DFT results

Task: estimate the r²SCAN result for Mg6Ag10Zn (P-31m, #162).
Answer: energy width ΔE of the hyperbolic window 0.00 eV and mean imaginary part of the interband dielectric function from 800 to 2500 nm 30

Q: What does r²SCAN give for VCrMnRu (F-43m, #216)?
A: The minimum chromium–manganese bond distance d_min is 2.60 Å, the minimum vanadium–chromium bond distance d_min is 2.60 Å and the minimum vanadium–ruthenium bond distance d_min is 2.60 Å.